First-principles data

r2SCAN predicts that WP in No. 109 has a rigidity modulus of 129 GPa and a Young modulus of 332 GPa. r2SCAN gives Fe$_{2}$Lu$_{2}$Cl in No. 194 a rigidity modulus of 24 GPa and a Young modulus of 64 GPa.